Computed values

Formula	Symmetry	System	Theory	Remark	Result
gaseous MoCl	-	name: molybdenum monochloride	ωB97M-V//ωB97X-D3(BJ)	-	energy change of the cation on relaxation from the neutral geometry -0.05 eV
aqueous cleavage of the In-O bond of In(OH)2(H2O)-OSi(OH)3 (a cluster model of a silicate of In) by water	-	hydrolysis in pure water, 3 additional explicit water molecules	ωB97M-V/SMD//B3LYP-D4	this method missed its lab check; the metal has fewer neighbors than in many solids, so may react far more easily than its film; the metal may hold too few waters; ωB97M-V's barriers on metals are below measured ones; forms with a further bridge, which can be much lower, were left out	free energy of activation ΔG_act (25 °C, max. rise from reactants or any prior minimum) 28.8 kJ mol⁻¹; log10 k (Eyring, per bond, k in s⁻¹, 25 °C, pure water) 7.8
a-InGaZnO (In:Ga:Zn = 1:3:2)	-	O atom (bonded to 1 In, 1 Ga and 1 Zn; 3.29 Å from the defect) at interstitial H (charge +1; as a hydroxyl; nearest metals Zn at 2.4 Å, Ga at 2.4 Å, In at 2.7 Å, Zn at 3.1 Å and In at 3.1 Å)	LAK on r2SCAN geometries	such values missed their lab check; a learned potential made the glass	¹⁷O quadrupole coupling constant (C_Q) 4.93 MHz
InCp adsorbed on hydroxylated β-Ga2O3(010), with 5.8 terminal OH and 5.8 bridging OH per nm²	-	associative (non-dissociative) adsorption at 0.73 nm⁻²	r2SCAN+rVV10	-	total Bader charge summed over the adsorbate atoms, net of nuclear charge 0.07 e; adsorption-induced vacuum level shift -0.24 eV
melt-quenched amorphous InGaZnO4 (quench rate 3 K/ps)	-	O atom (bonded to 2 In and 2 Zn; 2.34 Å from the defect) at interstitial H (charge -1; as H on metal; nearest metals Zn at 1.8 Å, In at 2.0 Å, In at 2.4 Å, Ga at 2.7 Å and Ga at 2.7 Å)	r2SCAN meta-GGA	not checked against measurements; a learned potential made the glass; usually not the lowest form at this charge; without the cell's charged background, about 0.2 eV higher per unit of positive charge; with the core hole its sign may differ	O 1s binding energy shift without final-state effects, relative to the O average in the defect-free film -0.25 eV; defect-induced initial-state shift in the O 1s binding energy of the same atom -0.38 eV
Li7Pb2	P-3m1	r2SCAN-optimized geometry	LAK + Boltzmann transport with a constant mean free path	the same calculation in r2SCAN missed its lab check; so anisotropic that a polycrystal's value can lie far from the mean	effective carrier density derived from the magnitude of the averaged Hall coefficient at 295 K 0.743 ×10²² cm⁻³; Hall mobility per nm of mean free path at 295 K 3.53 cm²/(V s)
gas-phase dissociative electron attachment e⁻ + SiMe2(OMe) → SiMe(OMe) + CH3⁻	-	-	PBE0-D3(BJ)//ωB97X-D3(BJ)	not checked against measurements	thermochemical onset at 0 K 2.40 eV
CH2CHCCH(ads) → CHCHCCH(ads) + H(ads) on the Cu(111) surface	-	-	r2SCAN+rVV10//rev-vdW-DF2	the same calculation in rev-vdW-DF2 missed its lab check	activation energy from the adsorbed reactant 1.14 eV; saddle-point energy with respect to the gaseous reactant -0.76 eV
m-hafnium dioxide	-	substitutional zirconium impurity at the hafnium site, charge -1, spin 1/2, about C1 symmetry, nucleus: O with 3 Hf at 2.12 to 2.24 Å and 1 Zr at 2.25 Å, 2.25 Å from the atom with the most spin	DD-PBE0 on HSE06 geometries	the sign means little, as η is near 1	nuclear quadrupole coupling constant of ¹⁷O -0.48 MHz
Lu2Pt	Pnma	after r2SCAN structural relaxation, unit cell with b < a < c	LAK	-	areal ballistic conductance for transport normal to the (001) plane 0.342 ×10¹⁵ S/m²; areal ballistic conductance for transport normal to the (100) plane 0.224 ×10¹⁵ S/m²; areal ballistic conductance for transport normal to the (010) plane 0.415 ×10¹⁵ S/m²; areal ballistic conductance for transport normal to the (110) plane 0.366 ×10¹⁵ S/m²; areal ballistic conductance for transport normal to the (101) plane 0.272 ×10¹⁵ S/m²; areal ballistic conductance for transport normal to the (011) plane 0.389 ×10¹⁵ S/m²
fluorinated bixbyite In2O3(111), with 3.4 bridging F per nm², after replacing 1.1 O per nm² by 2 F each	-	removal of one surface atom as InF3(g), 1.78 nm² cell	HSE06//r2SCAN+rVV10	not checked against measurements; an upper bound	removal energy at the easiest site found, with any ligands taken from the surface 4.72 eV
surface reaction Ti(N(CH3)2)2Cl2(ads) + Al(CH3)2(ads) → Ti(N(CH3)2)2Cl(ads) + Al(CH3)2Cl(ads) on aluminum-terminated Al3Ti(110)	-	-	optB88-vdW//rev-vdW-DF2	the same calculation in rev-vdW-DF2 missed its lab check; further bonds break past the saddle	ΔE‡ from the separately adsorbed reactants 0.62 eV
Σ7 (321)[-111] symmetric tilt grain boundary in bcc Mo	-	normal tensile loading at 0 K, zero lateral strain, bicrystal of 30 sites, 2.7 Å minimum width, 13 Å GB spacing, cutoff 450 eV	RPBE	not checked against measurements; usually a few % past an instability	highest normal stress reached in ideal tensile deformation 21.9 GPa
bare W(110)	-	reaction Hf(NMe2)4 → Hf(NMe2)3* + NMe2* (Hf(NMe2)4 = tetrakis(dimethylamido)hafnium) at a full inhibitor layer of 3-hexyne (bound by hexyne → C6H9* + ½ H2; 3.4 per nm²), less one molecule per cell,, 1.48 nm² cell, gas at 10 Pa	transition-state theory on r2SCAN+rVV10	not checked against measurements; with estimated vibrations	lg(A/s⁻¹) for the forward reaction of the adsorbed reactant, T = 250 °C 8.2; lg(k/s⁻¹) for the reaction starting from the adsorbed state, 250 °C -3.9
asymmetric 52.2° grain boundary (5 -11 3)/(-5 -9 7) (Σ31) in CsCl-type IrAl	-	-	r2SCAN + Landauer transport	this method missed its lab check on pure metals' clean boundaries; may depend on the cell's size; a form of nearly equal energy has another resistance; may not be converged	ASR (area-specific resistance) 10.1 fΩ m²; mean reflection coefficient for electrons arriving from the (5 -11 3) grain 76.0 %; mean reflection coefficient for electrons arriving from the (-5 -9 7) grain 75.6 %; ballistic Landauer conductance per unit area 0.07522 ×10¹⁵ S/m²
interstitial Se inside the layer in free-standing monolayer InSe	-	-	r2SCAN+rVV10	not checked against measurements	formation energy in the neutral charge state (μ_Se from bulk Se) 0.04 eV; energy of formation when neutral, indium-rich environment 1.24 eV; energy of formation when neutral, selenium-rich environment 0.04 eV
zinc blende indium(III) phosphide	-	substitutional chlorine impurity at the phosphorus site, charge state +2, free-carrier scattering neglected, defect concentration 1 × 10²⁰ cm⁻³, T = 300 K, RTA	r2SCAN + T-matrix and Boltzmann transport	this method missed its lab check on dopants that give free carriers; the defect's scattering is probably a little low	cut-off frequency below which phonon modes account for 50% of the lattice heat conduction 0.89 THz; phonon mean free path Λ corresponding to a normalized cumulative thermal conductivity of 50% 530 nm
interstitial metal atom, Ga, in a-SiN:H with hydrogen concentration of 20 at.%	-	Fermi level at the middle of the band gap	r2SCAN+rVV10 on r2SCAN geometries	not checked against measurements; the glass is a bond-switching model; the guest binds to a flaw of the glass in some cells	most stable charge state 1 e
the gas-phase oxidative addition RhCl(CO) + CH4 → RhH(CH3)Cl(CO)	-	-	ωB97X-D3(BJ)	-	Rh partial charge in the first reactant (Hirshfeld scheme) 0.40 e; d(C–H) of the reacting bond in the second reactant 1.10 Å; Mayer bond order in reactant 2 of the C–H bond involved in the reaction 1.00; charge on the carbon centre in the second reactant by Hirshfeld partitioning -0.17 e
O at the symmetric (10-11)[1-210] tilt GB in Ru (hcp)	-	interstitial, 1.52 solute atoms/nm²	r2SCAN meta-GGA	-	closest O-Ru approach 1.92 Å; net atomic charge of the O solute from Bader analysis -0.99 e; increase in normal expansion over the pure, solute-free grain boundary 0.09 Å
the 180° domain wall on (10-10) in wurtzite Al0.167Sc0.417Ga0.417N	-	the zigzag inversion boundary IDB*, one random arrangement of 216 sites	PBEsol on r2SCAN+rVV10 geometries	not checked against measurements	domain wall energy 162 mJ/m²; average domain wall migration barrier per unit area for a one-step advance of a flat wall 252 mJ/m²
Ni-terminated δ-Ni2Si(100) with B substituted for one Si atom 0.6 Å below the surface	-	crystal axes b, a, c in order of increasing length	BEEF-vdW on rescaled rev-vdW-DF2 geometries	the same calculation in rev-vdW-DF2 missed its lab check on pure metals	segregation energy relative to the equivalent site 3.5 Å below the surface (negative if this site is favored) 0.29 eV
gaseous Ir(cod)⁺	-	singlet, cation of: (1,5-cyclooctadiene)iridium	ωB97X-D3(BJ)	-	zero-point energy 5.039 eV
neodymium-doped HfO2 in the polar Pca2_1 phase, Nd on 6.25% of cation sites with compensating V_O on 1.56% of O sites	-	fully relaxed, one Hf30Nd2O63 SQS, uniform shift-across (SA) switching path through Pbcm, O passing through the cation planes	HSE06 on r2SCAN+rVV10 geometries	4f levels left out	computed band gap Eg (at the transition state) 4.90 eV
gas-phase dissociation AlF3(SMe2) → AlF2(SMe2) + F	-	-	ωB97M-V//ωB97X-D3(BJ)	not checked against measurements	BDE at 0 K 7.08 eV
gaseous Pd(allyl)2	-	name: bis(allyl)palladium	r2SCAN-D4//ωB97X-D3(BJ)	not checked against measurements; the ion is at best metastable	adiabatic electron affinity EA_ad 0.04 eV; VDE of the anion 0.72 eV
neutral hydrolysis of the B–O bond of the borosilicate glass model cluster B(OH)F–OSi(OH)3 in water	-	associative reaction in pure water with 3 more waters included explicitly	DLPNO-CCSD(T)/CBS//B3LYP-D4 plus ωB97M-V/SMD solvation	this method missed its lab check	product-complex free energy at 25 °C, referenced to the free reactants 12.1 kJ mol⁻¹
aqueous-phase ligand exchange between [As(OH)3] and H4SiO4 yielding [As(H3SiO4)(OH)2] + H2O	-	ligand, in any protonation state: silicate	ωB97M-V/C-PCM//B3LYP-D4 with no outer waters	not checked against measurements, and ωB97M-V/SMD's mean absolute error on binding constants is 8.1 log units	log Keq at 25 °C -0.7
second intermediate in the aqueous cleavage of the Si-O bond of Si(OSiH3)3-OH (a cluster model of SiO2) by HF2⁻ with NH4⁺	-	3 further explicit waters, etchant at 1 mol/L, its parts already together, associative path; at this point: adduct	ωB97M-V/SMD//B3LYP-D4	-	Si–O(leaving group) Wiberg bond index 0.45; q_IAO(central Si) 1.90 e; IAO atomic charge on the departing O atom -0.73 e; Wiberg bond order (WBO) of the new silicon–fluorine bond 0.47
dual cation-doped m-ZrO2 (P21/c) with Ga on 3.12% and Sc on 3.12% of cation sites and charge-compensating vacancies on 1.56% of O sites	-	0 GPa, Zr30GaScO63 quasirandom supercell, single configuration	r2SCAN meta-GGA	not checked against measurements	energy relative to the polar orthorhombic Pca2_1 phase -46.5 meV per formula unit
model 3 of the SiO2/Si(001) interface	-	Si dangling bond (backed by three Si, a centre of the Pb family) with added H near the interface, z = 0.9 Å into Si, with z = 0 at interface 1	HSE06 hybrid DFT	one site in one model	integrated spin density in charge state 0 0.00 μB
Al3Os2	I4/mmm	Al_Os–V_Os defect complex	r2SCAN meta-GGA	not checked against measurements; uses lower magnetic states in which it wasn't relaxed	binding energy Eb for Os vacancy and Al on Os's site (isolated defects minus complex) 0.32 eV